Calculated properties

With harmonic transition-state theory on RPBE//rev-vdW-DF2, we obtain for the reaction AlH3(N(CH3)3)* → AlH2(N(CH3)3)* + H* on Mo(110) precovered with 5.3 Br per nm² (1.12 nm² of surface per periodic cell) (remark: the layer rearranges into a higher form than its reference, and a lower one may exist; it may split as it lands; may be too fast, as any rise to the separated fragments isn't counted) a log10 of the forward rate constant in s⁻¹ (200 °C) of 11.1, a log10 of the forward rate constant in s⁻¹ (300 °C) of 11.5 and a log10 of the forward rate constant in s⁻¹ (400 °C) of 11.7.

With harmonic transition-state theory on optB88-vdW//rev-vdW-DF2, we obtain for the reaction Ru(C2H5)Cp(CO)2* → Ru(C2H5)(CO)2* + (Cp)* on Ru(0001) (remark: the same calculation in rev-vdW-DF2 missed its lab check on barriers; DFT didn't follow the whole path) a log10 of the forward rate constant in s⁻¹ (200 °C) of 8.2, a log10 of the forward rate constant in s⁻¹ (300 °C) of 9.1, a log10 of the forward rate constant in s⁻¹ (400 °C) of 9.8, a log10 of the backward rate constant in s⁻¹ (300 °C, per site at unit coverages) of -4.2 and a log10 of the reaction probability per collision from the gas (300 °C) of 0.0.